Computed values

WC predicts that ReAlSn (space group I4mm) (remark: doubtful: the gap is so narrow that the bands may be inverted) has a m_h* (harmonic average over directions) of 0.632 mₑ.